Computed values

With HSE06, we obtain for monoclinic Na2AgAuF4 (space group P2/m) a calculated band gap of 3.12 eV. Calculations on tetragonal Li2MgSiSe4 (space group I-4) with HSE06 yield a calculated band gap of 3.88 eV. Calculations on orthorhombic Sr2ScO2(AsO4) (space group Cmc2_1) with r2SCAN yield a calculated band gap of 3.65 eV. Calculations on monoclinic Na7Co3Al4O14 (space group C2/m) with HSE06 yield a calculated band gap of 4.53 eV. Calculations on triclinic Li4TeO5 (space group P-1) with HSE06 yield a calculated band gap of 4.90 eV. Calculations on Ca2PbSnSe4 (space group Cmmm) with HSE06 yield a calculated band gap of 0.44 eV. With PBEsol, we obtain for hexagonal BaCuSb (space group P-6m2) a calculated band gap of 0.00 eV. Calculations on tetragonal CsLu(CO3)2 (space group I-4m2) with HSE06 yield a calculated band gap of 6.89 eV. Calculations on NaCdO(OH) (space group Cmcm) with HSE06 yield a calculated band gap of 1.71 eV. Calculations on orthorhombic cesium tetrabromoaluminate (CsAlBr4) (space group Pnma) with HSE06 yield a calculated band gap of 5.63 eV. Calculations on half-Heusler HfIrSb with r2SCAN yield a calculated band gap of 1.32 eV. With an optimally tuned hybrid, we obtain for P2O3 (space group Fdd2) a calculated band gap of 7.61 eV. With GW (G0W0 from r2SCAN), we obtain for CdGeN2 (space group Pca21) (start: r²SCAN) a calculated band gap of 2.23 eV. With DD-r2SCANH with spin-orbit coupling, we obtain for tetragonal NaAlSe2 (space group I4/mcm) a calculated band gap of 4.12 eV. With r2SCAN, we obtain for monoclinic sodium hydroxide (NaOH) (space group P2_1) a calculated band gap of 4.29 eV. Calculations on monoclinic sodium antimonate (NaSbO3) (space group P2/m) with r2SCAN yield a calculated band gap of 2.14 eV. When NaSbO3 (ilmenite, R-3) is measured, the band gap is 3.6 eV.